MgGe4Se5 (R-3m)
functional: r2SCAN+rVV10
density: 5.41 g/cm³
energy above competing phases: 89 meV/atom
cohesive energy: 3.56 eV/atom